Computed values

When the band of the rock of CH3 bonded to C (mixed with the C-C stretch of CH3 bonded to C; rock of CH3 bonded to N; the 4th highest in wavenumber of 4 such; 2 modes per cell) at the reacting site after the step Si-H* + Hf(NEtMe)4 → Si-Hf(NEtMe)3* + HNEtMe on H-saturated Si(100)-2×1 (two H per dimer, one on each Si) (simulation cell of 1.2 nm²) is calculated with r²SCAN+rVV10 (remark: the product may have lower forms), the mean harmonic wavenumber weighted by IR intensity is 900 1/cm and the harmonic vibrational frequency upon H-to-D isotopic substitution is 742 1/cm.

We ran DFT-PBEsol on the band of the skeletal bend at N bonded to two C and Hf (mixed with the skeletal bend at Hf bonded to two N and two O; 2 modes per cell) at the reacting site after the step O-H* + O-Hf(NEtMe)3* → (O)2Hf(NEtMe)2* + HNEtMe (earlier: Hf(NEtMe)4 binds at O-H and loses NEtMe as HNEtMe) on amorphous SiO2 slab bearing 4.1 OH per square nanometer of surface (simulation cell of 1.5 nm²) (remark: such values missed their lab check in r2SCAN+rVV10; one small patch, and a learned potential made the glass; the product may have lower forms) and found that its mean harmonic wavenumber weighted by IR intensity is 403 1/cm.